{"formula": "Si(100)-(2×1), with one H on each dimer atom", "case": "reaction Si-H* + SiMe3(NMe2) → Si-SiMe3* + HNMe2 (ligand exchange on a hydrogen-ended surface), 1.18 nm² cell", "xc": "HSE06-D3(BJ)//r2SCAN+rVV10", "remark": "not checked against measurements", "barrier height referenced to the adsorbed state [eV]": 1.09, "ETS − E(separated reactants) [eV]": 0.53, "Ea,rev (from adsorbed products) [eV]": 1.02, "ΔE‡_overall, largest rise from any state to a subsequent one, desorption step included [eV]": 1.09}
{"formula": "a-Al₂O₃ (7.2 OH/nm²)", "case": "surface O atom (bonded to H and 2 Al; donating an H bond to Br; 2.4 Å below the adsorbate-free surface's top heavy atom) beside reacted HBr (split into Br (with no bond to the surface) and H (on O)), surface concentration Γ = 0.90 nm⁻²", "xc": "HSE06 ΔSCF on r2SCAN+rVV10 geometries", "remark": "its lab check passed, but had no case like this; one small patch, and a learned potential made the glass; the surface is metastable, as it has a lower form; other products may be lower", "O 1s XPS binding energy referred to the vacuum level of the surface before adsorption and calibrated to a single measured peak [eV]": 538.04, "ΔBE(O 1s) vs. the substrate peak [eV]": 2.05}
{"formula": "W((CH3)3CN)2(N(CH3)2) adsorbed on Si-terminated tetragonal WSi2(112)", "xc": "rev-vdW-DF2", "remark": "this method missed its lab check", "formation energy ΔEf with respect to solid tungsten and gaseous CH₄, NH₃ and H₂ [eV]": 5.26}
{"formula": "TiB₂", "sg": "P6/mmm", "case": "Ti vacancy hopping, self-diffusion", "xc": "PBEsol on r2SCAN geometries", "remark": "not checked against measurements; activation energies built on it missed their lab check", "Em in the (001) plane [eV]": 6.20, "upper-bound activation energy for migration in three dimensions [eV]": 8.74}
{"formula": "B4 ZnO", "case": "Co substituting for Zn, charge +1, spin 2, about Cs symmetry, nucleus: O with 1 Co at 1.89 Å and 3 Zn at 2.02 to 2.03 Å, 1.89 Å from the atom with the most spin, mean of 3 alike", "xc": "r2SCAN on HSE06 geometries", "Voronoi spin population of the atom [electrons]": 0.203}
{"formula": "removal of one fluorine atom from an isolated SiFI₂ molecule to leave SiI₂", "xc": "ωB97M-V//ωB97X-D3(BJ)", "remark": "not checked against measurements", "ΔE_diss(0 K) [eV]": 4.60}
{"formula": "wz-Al₀.₆₇Sc₀.₃₃N with a cation-site Ga concentration of 8.33%", "case": "(0001) film, -1% biaxial strain, one Al₂₈Sc₁₆Ga₄N₄₈ SQS", "xc": "r2SCAN+rVV10", "effective coordination number around Al": 4.0, "mean bond length around Al [Å]": 1.900, "effective coordination number around Sc": 4.0, "mean bond length around Sc [Å]": 2.066, "effective coordination number around Ga": 4.0, "mean bond length around Ga [Å]": 1.952}
{"formula": "amorphous Ta2N", "case": "without spin, neighbours within 0.45 Å of the summed covalent radii", "xc": "r2SCAN meta-GGA", "remark": "a learned potential made the glass", "mean number of Ta nearest neighbours per N atom": 5.60, "mean number of N nearest neighbours per Ta atom": 2.80, "mean Ta-Ta coordination number": 11.87}
{"formula": "gaseous Ga(NCO)", "case": "name: (isocyanato)gallium", "xc": "PBE0-D3(BJ)//ωB97X-D3(BJ)", "remark": "not checked against measurements", "vertical ionization energy [eV]": 10.28, "adiabatic ionization energy [eV]": 9.71, "vertical electron affinity (VEA) [eV]": 0.29, "adiabatic electron affinity Eea [eV]": 0.39, "vertical detachment energy (VDE) of the anion [eV]": 0.51}
{"formula": "homogeneous gas-phase protolytic reaction between Ga(C₂H₅)₃ and HCOOH producing Ga(C₂H₅)₂(HCOO) and C₂H₆", "xc": "ωB97X-D3(BJ)", "reaction entropy change ΔS at 298 K and a pressure of 1 bar [J/(mol K)]": -33.3, "ΣZPE(products) − ΣZPE(reactants) [kJ mol⁻¹]": 4.2}
{"formula": "Be-doped rock-salt MgO (4 Be replacing Mg in 16 formula units)", "case": "one quasi-random cell, (111) film clamped to the lattice of TiN, space group P1, pseudocubic axes a ≤ b ≤ c, single domain at 0 K and fixed strain", "xc": "DFT-LDA", "remark": "the same calculation in r2SCAN+rVV10 missed its lab check; for one orientation of the dopants; r2SCAN+rVV10 misses the rise in permittivity seen in real (Be,Mg)O films", "lowest eigenvalue of ε(0)": 9.02, "median eigenvalue of the static permittivity tensor εs": 9.34, "maximum principal static relative permittivity": 11.6}
{"formula": "amorphous multicomponent oxide with In, Ga and Zn cations in a mole ratio of 5:1:6", "case": "O atom (neighbours Ga at 1.84 Å (which has 4 O), In at 2.21 Å (6 O), In at 2.36 Å (5 O)), undefected host, quenched structure no. 3", "xc": "r2SCAN ΔSCF", "remark": "not checked against measurements; a learned potential made the glass", "O 1s core-level shift (CLS) from the mean O binding energy in the pristine film [eV]": -0.05}